Calculations on ordered InP0.5Sb0.5 in Cm with r2SCAN yield a near-Fermi-level density of states (DOS, window half-width ≈ 0.2 eV) of 0.395 states/eV per atom.
Calculations on Hf1 S6 Sn1 Ta1 in P3m1 (under 3 GPa) with PBE yield a near-Fermi-level density of states (DOS, window half-width ≈ 0.2 eV) of 0.250 states/eV per atom.